Q: What does r2SCAN+rVV10 give for Al,Ga-codoped m-ZrO2 (P21/c), 6.25% Al and 6.25% Ga per cation site, compensating V_O on 3.12% of O sites (stress-free, Zr28Al2Ga2O62 SQS supercell, one configuration)?
A: The density is 5.630 g/cm³ and the effective polar phonon frequency is 348 cm-1.